Computed values

Sb₆Se₄Te₅ (C2/m)
functional: r2SCAN+D3(BJ)
unit-cell parameter a: 20.55 Å
unit-cell parameter b: 4.170 Å
c-axis lattice parameter: 14.01 Å
crystal density: 6.091 g cm⁻³
mean nearest-neighbor separation: 2.882 Å
cell angle beta (conventional cell): 130.1 °

F₆MnNi (R-3)
functional: DFT-r2SCAN
unit-cell parameter a: 4.904 Å
c-axis lattice parameter: 13.15 Å
expt.: a = 4.91, c = 13.17 Å (LiSbF6 type)